DFT results

Calculations on orthorhombic CuSi2P3 in Cmc21, No. 36 (without spin polarization) with DFT (r2SCAN) yield a ρ of 3.30 g/cm³ and an E_coh per atom of 4.16 eV per atom. With DFT (PBEsol), we obtain for tetragonal La5C2Te4 in I4/m, No. 87 a mean atomic volume of 28 Å^3/atom.